Calculated properties

Y5GaS4 (I4/m, No. 87), element: Y | r2SCAN, harmonic | root-mean-square displacement of Y along one axis at 298 K by r2SCAN: 0.079 Å